Calculated properties

Task: estimate the rev-vdW-DF2 result for outward B diffusion at the Si-terminated (112) surface of tetragonal WSi2 (1.2 B atoms/nm², from its most stable site 2.15 to 4.3 Å deep to that up to 2.15 Å deep) (remark: not checked against measurements; a lower route may have been missed; the saddle leads to a state with a displaced host atom).
Answer: ZPE-uncorrected overall barrier 0.95 eV, ZPE(TS) − ZPE(IS) -0.03 eV and rate prefactor ν at 300 °C 8.1e+12 s⁻¹

Task: estimate the PBEsol on HSE06 geometries result for a Fe-on-Ga substitution neighboring a Li-on-Ga substitution (Fe_Ga–Li_Ga) in β-Ga2O3 (space group C2/m, #12) (charge +1, spin 3, on the Ga site with 4 O at a mean 1.84 Å and the Ga site with 6 O at a mean 2.00 Å, about C1 symmetry, nucleus: O with 2 Ga at 1.90 to 2.02 Å and 1 Li at 1.95 Å, 4.61 Å from the atom with the most spin) (remark: not a gapped ground state in this method).
Answer: ¹⁷O isotropic hyperfine coupling constant -5.29 MHz, ¹⁷O dipolar hyperfine coupling T (A∥ = a_iso + 2T) -16.0 MHz, ¹⁷O quadrupolar coupling constant C_Q -7.91 MHz and Voronoi atomic spin population ρ 0.634 electrons

Q: What does harmonic transition-state theory on RPBE//rev-vdW-DF2 give for the reaction Si2Cl6* → 2 SiCl3* on Si-terminated C54-TiSi2(111) precovered with 8.8 Si per nm² (1.36 nm² cell) (remark: DFT didn't follow the whole path; the reactant is unbound in this method, so this means little)?
A: The log10 of the forward rate coefficient in s⁻¹ at 200 °C is -3.8, the log10 of the forward rate coefficient in s⁻¹ at 300 °C is -0.9 and the log10 of the forward rate coefficient in s⁻¹ at 400 °C is 1.2.

Task: estimate the PBEsol on rescaled r²SCAN geometries result for a free-standing 1.97 nm diameter [111] nanowire of Ta (space group Im-3m) (48 atoms per repeat, 300 K, current along the wire) (remark: not checked against measurements; the k-mesh may miscount a channel).
Answer: G_ball 27.4 G₀, ballistic Landauer conductance per cross-sectional area G/A 0.712 ×10¹⁵ S/m², ballistic conductance per unit area relative to bulk 0.395 and electrical conductivity normalized to the bulk value for the same constant relaxation time 0.183

Task: estimate the ωB97M-V//r²SCAN+rVV10 result for the reaction N2H4 → NHNH2* + H* (dissociative adsorption) on clean InAs(110) (1.57 nm² cell) (remark: r2SCAN+rVV10 missed its lab check on barriers).
Answer: surface reaction barrier from the adsorbed reactant, E_act 2.16 eV, saddle-point energy relative to the separated reactants 0.92 eV and E_a,rev 0.29 eV

Q: What does r²SCAN+rVV10 give for the reaction CH(CH3)2* → H* + C3H6(g) (β-hydride elimination; the group's β H atom goes to a surface Ge atom that is two bonds from its site) at the two atoms of one dimer (Ge-CH(CH3)2 and Ge-H) on otherwise uncovered germanium (001) surface with 2×1 periodicity (2.56 nm² cell)?
A: The zero-point vibrational energy correction to the barrier height is -0.19 eV and the ΔE_ZPE of the reaction, with the products at infinite separation is -0.18 eV.

Q: What does LAK on r²SCAN geometries give for a Ga atom (bonded to 4 O; to 5 O without the defect; 2.39 Å from the defect) at an O vacancy holding one H (charge +1; as H on metal; the missing O was bonded to 3 Ga and 1 Zn; nearest metals Ga at 1.8 Å, Ga at 2.0 Å, Ga at 2.4 Å, Zn at 2.6 Å and Ga at 3.6 Å) in amorphous phase of In-Ga-Zn-O with 1:4:1 cation stoichiometry (remark: such values missed their lab check; a learned potential made the glass)?
A: The nuclear quadrupole coupling constant C_Q of ⁷¹Ga is 12.4 MHz.

Q: What does PBEsol give for a (111)-oriented BaTiO3/BaZrO3 perovskite superlattice (2 and 2 cation planes in turn, stress-free, space group P1, pseudocubic axes a ≤ b ≤ c, single domain at 0 K and fixed strain) (remark: the same calculation in r2SCAN+rVV10 missed its lab check; a very soft mode makes the permittivity uncertain normal to the layers; functionals disagree on whether it's polar; the cell is polar, so this may be a frozen ferroelectric's response)?
A: The lowest eigenvalue of ε(0) is 107, the intermediate principal component of the diagonalized static dielectric tensor is 119 and the static relative permittivity ε_r (maximum principal value) is 790.